Calculated properties

intermetallic Ir$_{8}$Cu in I4/mmm
functional: LDA
DOS within ~0.2 eV of E$_{F}$: 1.137 states/eV per atom

intermetallic Ca$_{3}$Mg$_{3}$In$_{2}$Ga, film, in (10-10) orientation,, thickness ≈ 14 Å, indices referred to the ordered cell, Sr substituted for the outermost Ca
functional: HSE06
remark: doubtful
DOS within ~0.2 eV of E$_{F}$: 0.469 states/eV per atom

ordered ZrSe$_{0.75}$Te$_{1.25}$ in Pm, nanosheet, 2 monolayers
functional: r2SCAN+D3(BJ)
DOS within ~0.2 eV of E$_{F}$: 0.127 states/eV per atom

intermetallic ScHf$_{2}$Zn$_{9}$, film, in (100) orientation,, thickness ≈ 8 Å, indices referred to the ordered cell, Ag substituted for the outermost Zn
functional: PBEsol
DOS within ~0.2 eV of E$_{F}$: 0.736 states/eV per atom

Hf2TiAl3 in P63/mmc, (10-10) surface, 4.6 Å film
functional: HSE06
DOS within ~0.2 eV of E$_{F}$: 0.786 states/eV per atom

intermetallic LaYPd$_{2}$In$_{4}$ (010) surface in Amm2, t$_{film}$ = 11.4 Å
functional: v2-sregTM
remark: doubtful
DOS within ~0.2 eV of E$_{F}$: 0.557 states/eV per atom

intermetallic Sc$_{2}$Pd$_{4}$ZnIn (10-10) surface in R-3m, t$_{film}$ = 6.5 Å
functional: r2SCAN
DOS within ~0.2 eV of E$_{F}$: 0.505 states/eV per atom

CaAu2In in P63/mmc
functional: r2SCAN
DOS within ~0.2 eV of E$_{F}$: 0.368 states/eV per atom